First-principles data

Mn3Sn, film, in (10-10) orientation,, about 9 Å thick, with Pb for the outermost Sn; GGA-PBEsol (remark: doubtful); magnetic moment 0.8 μB/atom
LaCoIrGe2 (space group #119), (100) facet, 4.1 Å film; r2SCAN+rVV10; density of states within about 0.2 eV of the Fermi level 0.742 states/eV per atom
CdMg5O6 (space group #8); GGA-PBEsol; formation energy -2.4 eV/atom
As2OS2 (space group #1), neutral interstitial arsenic (As_i), 30-atom cell, from the pure elements; HSE06+D3(BJ) (remark: doubtful: it includes the strain energy of another functional's geometry); formation energy 2.0 eV
RaIrPtSe4O2 (space group #5); mBEEF (remark: doubtful: it includes the strain energy of another functional's geometry); formation energy -0.7 eV/atom
Ni5Al3 (space group #65), substitutional arsenic impurity at the aluminum site (As_Al) (next to 4 Al and 8 Ni), 1 in 12; GGA-PBEsol; substitution energy 1.0 eV
PdNi4Cu4 (space group #139); HISS; magnetic moment 0.4 μB/atom
MnNiN2 (space group I-42d); r2SCAN+rVV10; density of states within about 0.4 eV of the Fermi level 0.679 states/eV per atom